First-principles data

At the DFT-r2SCAN level, crystalline HfZrN2/a-ZrO2 (remark: a learned potential made the glass) shows a work function of the separated electrode of 2.466 eV and a rigid work of separation of 2.785 J m⁻².

At the DFT-r2SCAN level, crystalline Zr3W on amorphous ZrO2 (remark: a learned potential made the glass) shows a work function of the separated electrode of 3.844 eV and a rigid work of separation of 4.066 J m⁻².